- B-type Sc2O3, Sc-site Pt (site 3 of 3), 1 out of 12: DFT-HSE06 calculated widest gap near the Fermi level 2.336 eV, calculated gap between filled and empty levels 2.336 eV, net spin moment of the cell 1 μB, largest spin moment on one atom 0.543 μB [measured: undoped Sc2O3 (cubic, Ia-3): band gap = 6.0 eV]